Calculated properties

| Formula | Space group | Theory | Remark | Magnetic moment [μB per atom] |
|---|---|---|---|---|
| Pt14CuGe | R3m, #160 | DFT-PBEsol | - | 0.0 |
| La2Ni3PdSb4 | P-4m2, #115 | DFT-r2SCAN | - | 0.0 |
| Mn3Co4Si | I4/mmm, #139 | DFT-r2SCAN | - | 1.6 |
| EuCu16Cd7Sn8Te24S8 | Cm | r2SCAN+rVV10 | the magnetic order is undecided | 0.1 |
| TaCrMnSi6 | I4mm, #107 | DFT-r2SCAN | - | 0.0 |
| Sr16Ca8NiTi23O72 | P4/mmm, #123 | DFT-r2SCAN | - | 0.0 |
| BaLuGaO2S2 | Pnma | r2SCAN+rVV10 | - | 0.0 |
| Sm3Sc2Pt3 | P6_3/mcm, #193 | DFT-r2SCAN | 4f moments left out | 0.0 |
| Ta4Re3Pd | P4/mmm | DFT-r2SCAN | - | 0.0 |
| La7Sc8ThO24 | Pm, #6 | DFT-HSE06 | - | 0.0 |
| Li4Pd2SnGe | R3m | r2SCAN+rVV10 | - | 0.0 |
| Y4N2Te3 | Pnma, #62 | DFT-r2SCAN | - | 0.0 |